Formula & Symmetry & Case & Method & Remark & Surface formation energy [J/m^2] \\
\hline
(11-20)-oriented GaInNSb surface & R3m, No. 160 & 9.7 Å thick film & PET-OMat-S (machine-learned potential) & - & 0.22 \\
Cu2SnS3 & Cc & (010) surface, 5.7 Å film & SCAN & doubtful: it includes the strain energy of another functional's geometry & 0.50 \\